Calculations on ordered CoPSe0.5S0.5 (P21) with DFT-PBEsol yield an incompressibility of 168 GPa. With PET-MAD-S 1.6 (machine-learned potential), we obtain for Li2MgGeTe4 (I-4) an incompressibility of 26 GPa. With HSE06+D3(BJ), we obtain for ZnBiCl (Cmcm) an incompressibility of 33 GPa. Calculations on cubic perovskite BaNbO3 (Pm-3m) (at 5 GPa) with DFT-r2SCAN yield an incompressibility of 207 GPa. Calculations on Ca2Pt3Rh (R-3m) with DFT-PBEsol yield an incompressibility of 151 GPa. With DFT-PBEsol, we obtain for Ba2AgAs (Fm-3m) an incompressibility of 37 GPa. With DFT (LDA), we obtain for ordered Al0.5Ga0.5P0.25As0.25Sb0.5 (Amm2) an incompressibility of 67 GPa. Calculations on Sc2InAlN4 (C2/m) with PET-MAD-S 1.6 (machine-learned potential) yield an incompressibility of 209 GPa. With DFT-HSE06, we obtain for Nb2Ni (I4/mcm) an incompressibility of 209 GPa. With DFT-PBEsol, we obtain for EuAg2GaGe (I4mm) an incompressibility of 78 GPa. With PET-OMat-S (machine-learned potential), we obtain for CaHfIrAl (F-43m) an incompressibility of 118 GPa. Calculations on Zr5VC2N4 (P-6m2) with DFT-PBEsol yield an incompressibility of 253 GPa. Calculations on Ti5Ru (Cmmm) with PET-OMat-S (machine-learned potential) yield an incompressibility of 125 GPa. With HSE12, we obtain for LiAlSiSe4 (I-4) an incompressibility of 30 GPa. With DFT-PBEsol, we obtain for Zn2CdSe2Te (Cmc21) an incompressibility of 55 GPa. Calculations on ZrRuAg2 (I4/mmm) with DFT-PBEsol yield an incompressibility of 166 GPa. With PET-OMat-S (machine-learned potential), we obtain for TaAu2 (P63/mmc) an incompressibility of 187 GPa. Calculations on ZrAg5O3 (P31m) with AM05 yield an incompressibility of 87 GPa. Calculations on ordered Mg0.5Zn0.5Al2O4 (R3m) with PET-MAD-S 1.6 (machine-learned potential) yield an incompressibility of 195 GPa. Calculations on Ni2CuAl3 (P-3m1) with DFT-r2SCAN yield an incompressibility of 164 GPa. With SevenNet-0 (machine-learned potential), we obtain for TiMoRh3Co3 (P-4m2) an incompressibility of 207 GPa. With PET-OMAD-S (machine-learned potential), we obtain for ordered Al2CS0.5Se0.5 (I-4) an incompressibility of 109 GPa. With DFT-PBEsol, we obtain for half-Heusler TiRhSb an incompressibility of 158 GPa. With DFT-PBEsol, we obtain for Mg2Cd3S5 (I-4m2) an incompressibility of 60 GPa.